First-principles data

## fluorinated α-Al2O3(0001), with 15.3 F per nm², ligand transfer F* + Zn(C2H5)2 → C2H5* + ZnF(C2H5), which hands C2H5 to a top Al atom (originally bonded to 3 O and 3 F), 1.37 nm² cell
r²SCAN+rVV10 results
remark: this method missed its lab check on barriers
reaction barrier with respect to the adsorbed reactant: 1.69 eV
transition-state energy vs. reactants at infinite separation: 1.28 eV
reverse barrier height referenced to the adsorbed products: 0.28 eV
overall activation barrier including product desorption (maximum energy increase from any state to a subsequent one): 2.38 eV

## a-InZnO (In:Zn = 1:2), O atom (neighbours Zn at 1.94 Å (which has 4 O), In at 2.14 Å (5 O), In at 2.19 Å (6 O), Zn at 2.50 Å (4 O); 2.73 Å from the defect) at interstitial H (charge -1; as H on metal; nearest metals Zn at 1.6 Å, Zn at 1.7 Å, Zn at 3.2 Å, Zn at 3.2 Å and Zn at 3.2 Å)
LAK on r²SCAN geometries results
remark: such values missed their lab check; a learned potential made the glass; usually not the lowest form at this charge
¹⁷O C_Q: -2.17 MHz
quadrupolar asymmetry parameter ηQ: 0.68

## C at the Σ19 (116)[1-10] symmetric tilt grain boundary in bcc W, most stable site, one solute atom per 0.62 nm²
r²SCAN results
distance from the C solute to the nearest W atom: 2.17 Å
Bader charge of the carbon solute: -1.62 e
carbon solute atomic volume from Voronoi analysis: 10.8 Å3

## diamond (carbon), (V_C + Mg_C) complex, charge -1, spin 3/2, about C2h symmetry, nucleus: C with 4 C at 1.49 to 1.55 Å, 1.49 Å from the atom with the most spin, mean of 4 alike
PBEsol on HSE06 geometries results
remark: the ground state is unsure; not a gapped ground state in this method
isotropic HFCC for ¹³C: -3.86 MHz
dipolar ¹³C hyperfine coupling constant T (A∥ = a_iso + 2T): 0.44 MHz
net unpaired spin inside the atomic Voronoi polyhedron: 0.001 electrons

## decomposition of SiCl₄* to SiCl₃* + Cl* over silicon-terminated tetragonal MoSi₂(112) with preadsorbed fluorine (14.5 atoms/nm²), supercell area of 1.24 nm²
optB88-vdW//rev-vdW-DF2 results
remark: the same calculation in rev-vdW-DF2 missed its lab check on clean surfaces' barriers; the layer has a lower arrangement that the search missed; the saddle has no imaginary mode on a rigid slab; the surface itself rearranges; may include a further rebuilding of the surface; the saddle is mainly another motion than the bond's breaking
transition-state energy relative to the gas-phase reactant: 2.48 eV
TS energy shift, covered minus clean surface, gas-referenced: 2.12 eV

## amorphous mixed oxide of indium, gallium and zinc in the atomic proportions 1:3:2, Ga atom (with a share of the trapped electrons; neighbours O at 1.95, 1.95 and 1.98 Å; nearest metal Zn at 2.56 Å; 1.46 Å from the defect) at an O vacancy with one H 2.6 Å away (charge -1; as H on metal; the missing O was bonded to 1 Ga and 3 Zn; the metals nearest to the vacant site are Ga at 1.5 Å, Zn at 1.7 Å, Zn at 1.8 Å, Zn at 3.0 Å and Ga at 3.3 Å)
r²SCAN ΔSCF results
remark: not checked against measurements; a learned potential made the glass; metals trap two of the electrons, and in HSE06 such forms are almost never as stable as charge +1; without the cell's charged background, about 0.2 eV higher per unit of positive charge
gallium 2p core-level binding energy minus its mean value in the film without defects: -0.30 eV

## the reaction AlH(CH3)2Cl* → Al(CH3)2Cl* + H* on Al/Cu-terminated η2-CuAl(001) (axes b < c < a)
harmonic transition-state theory on RPBE//rev-vdW-DF2 results
log10 of the rate constant of the forward reaction in s⁻¹ at 200 °C: 5.4
log10 of the rate constant of the forward reaction in s⁻¹ at 300 °C: 6.5
log10 of the rate constant of the forward reaction in s⁻¹ at 400 °C: 7.3
log10(k_rev/s⁻¹) at 300 °C, per site at unit coverages: 8.6

## low-cristobalite SiO₂(101) carrying 4.9 single (Q³) SiOH groups per 100 Å², reaction Zr-O-H* + SiMe3(NMe2) → Zr-O-SiMe3* + HNMe2 (next cycle's ligand exchange; following O-H* + ZrCl4 → O-ZrCl3* + HCl and then O-ZrCl3* + H2O → O-ZrCl2(OH)* + HCl and then O-ZrCl2(OH)* + H2O → O-ZrCl(OH)2* + HCl and then O-ZrCl(OH)2* + H2O → O-Zr(OH)3* + HCl; the grafted Zr is bonded to one O and one OH of the surface), cell area 1.63 nm²
r²SCAN+rVV10 results
remark: this method missed its lab check on barriers; the barrier may be largely the molecule's release from another site
ΔE‡ relative to the adsorbed reactants: 0.57 eV
relative energy of the TS (separated reactants = 0): -0.41 eV
reverse activation barrier Ea,r with respect to the adsorbed products: 0.97 eV
overall Ea (max. rise from any state to a later state, incl. desorption): 0.57 eV

## heterostructure of monolayer SnS₂ on polar monolayer CuGaP₂Se₆, √3×√3 supercell stacked on 1×1 with a 30° rotation, lattice mismatch taken up by the polar layer, whose dipole points towards the SnS₂ on its side with Cu
r²SCAN+rVV10 results
remark: not checked against measurements
interlayer BE: 17.01 meV/Å^2
vertical separation between the closest atomic planes of neighboring layers: 3.180 Å
ΔV (vacuum above minus vacuum below): 0.186 V
sheet density of electrons donated to SnS₂ by the polar layer: 5.85 ×10¹² cm⁻²

## Hf₀.₅Zr₀.₅O₂ with the monoclinic P21/c crystal structure, epitaxial constraint: polar phase (101), biaxial strain -1%, orientation of lowest energy for this phase, 1 SQS, Hf₁₆Zr₁₆O₆₄
DFT-LDA results
remark: not checked against measurements; the monoclinic phase is strongly distorted
energy relative to the polar orthorhombic Pca2_1 film: 73.0 meV per formula unit

## cubic BN (F-43m) with Ge on 3.12% of the N sites (2.7×10²¹ cm⁻³), periodic array of neutral dopants, at the undoped r2SCAN lattice, site symmetry 3m, no spin-orbit coupling
LAK on r²SCAN geometries results
remark: not checked against measurements; another form is close in energy, and other methods may prefer it
calculated mean energy of the lowest minority-spin Ge p level in the gap (above the valence band edge): 2.10 eV
calculated bottom of the lowest minority-spin Ge p level in the gap (above the valence band edge): 1.86 eV
calculated top of the lowest minority-spin Ge p level in the gap (above the valence band edge): 2.34 eV
filling of the lowest minority-spin Ge p level in the gap: 100 %
share on Ge of the lowest minority-spin Ge p level in the gap: 35 %

## an extra Rh atom in amorphous In2O3, charge +3, mean over cells
HSE06 on r²SCAN geometries results
remark: not checked against measurements; a learned potential made the glass; charge or spin leaves the guest in some cells; an electronic state is unsure; a lower path may be missing
ΔE‡ for 10 Å migration from the lowest-energy site: 3.91 eV

## monoclinic zirconia, (C_O + C_O) complex, charge +1, at a 3-fold site of O, C1 symmetry, atom: one of the defect's two C, with 1 C and 3 Zr as neighbours
r²SCAN results
maximum eigenvalue of the atom's 3×3 on-site Hessian block (all other atoms frozen): 61.8 eV/Å²
intermediate principal value of the onsite force-constant tensor Φii (all other atoms clamped): 12.6 eV/Å²
self-force constant along the softest principal axis with the rest of the lattice frozen: 6.17 eV/Å²

## ZnO (zinc oxide), Pt_Zn center, neutral, 2 unpaired electrons, off-centre Pt, 1×10²⁰ cm⁻³ defects
r²SCAN + T-matrix and Boltzmann transport results
remark: this method missed its lab check; leaves out scattering by the defect's spin or reorientation; the longest shear waves are probably too slow; rough, as an atom is too loosely held to be harmonic
average inverse phonon lifetime due to defects at 0.5 THz: 7.3 ns⁻¹
average inverse phonon lifetime due to defects at 1 THz: 17 ns⁻¹

## bare Al(111), band of the C-H stretch of CH bonded to two C and Ru (5 modes per cell) at the reacting site after the step RuCp2 → Ru(C5H5)* + C5H5*, 1.1 nm² cell
r²SCAN+rVV10 results
remark: such values missed their lab check in r2SCAN+rVV10; the product may have lower forms
harmonic vibrational frequency (intensity-weighted average): 3229 1/cm
anharmonic wavenumber ν̃_anh (Morse approximation): 3103 1/cm
ν̃_harm with H replaced by ²H: 2403 1/cm

## amorphous mixed oxide of indium, gallium and zinc in the atomic proportions 1:4:1, O atom (bonded to 2 In, 1 Ga and 1 Zn; 3.45 Å from the defect) at an O vacancy (charge 0; the missing O was bonded to 2 Ga and 1 Zn; nearest metals Ga at 1.5 Å, Ga at 1.6 Å, Zn at 2.2 Å, Zn at 3.6 Å and Zn at 3.6 Å)
HSE06 on r²SCAN geometries results
remark: such values missed their lab check; a learned potential made the glass
¹⁷O C_Q: 3.29 MHz